Simulation summary

formula & symmetry & case & functional & remark & result & lab value \\
\hline
Bi3OSe3(0001) slab & No. 176 & 15.1 Å slab & r²SCAN+rVV10 & - & WF 3.50 eV & - \\
MgRh2Zn2 & P4/mbm & - & PET-OMat-S (machine-learned potential) & - & elastic constant C44 74.91 GPa; Poisson's ratio from the Hill-averaged bulk and shear moduli 0.334; longitudinal wave velocity of the polycrystalline aggregate 4.972 km s⁻¹; speed of sound (shear waves, polycrystal) 2.481 km s⁻¹; Debye characteristic temperature from elastic data 335.6 K & - \\
ordered PtSe1.8Te0.2 & No. 1 & neutral Pt on the Se site (site 7 of 9), relative to the pure elements, supercell of 30 atoms & MACE-MPA-0 (machine-learned potential) & doubtful: it includes the strain energy of another functional's geometry & formation energy 1.31 eV & - \\
AuCuGa2La(110) slab & No. 129 & 8.7 Å slab & r2SCAN meta-GGA & - & surface energy 1.13 J/m2 & - \\
bcc Ta(001) slab & - & 4.9 Å slab & r²SCAN+SOC & - & surface energy 2.70 J/m2 & Ta (bcc, Im-3m): mean surface energy = 2.9 J/m² (value for 0 K) \\
HfNiSi3Ti(010) slab & No. 38 & 3.7 Å slab & DFT (PBEsol) & - & WF 4.28 eV & - \\
FePt2 & No. 139 & - & MS1 & - & D(E) averaged from about 0.2 eV below to about 0.2 eV above E_F 0.607 states/eV per atom; mean carrier speed at the Fermi energy 5.910 10⁵ m/s; spin polarisation near the Fermi level -29.82 %; highest spin magnetic moment among all atomic sites 3.194 Bohr magnetons & - \\
BiO12Sc2Y5 & No. 1 & - & r2SCAN meta-GGA & - & onset energy of strong light absorption (abs. coeff. 10/μm) 4.295 eV; reflectance at 589 nm 12.83 %; refractive index at 589 nm 2.116; optical constant k at λ = 589 nm 0.000; refractive index at 193 nm 2.614; optical constant k at λ = 193 nm 1.101 & - \\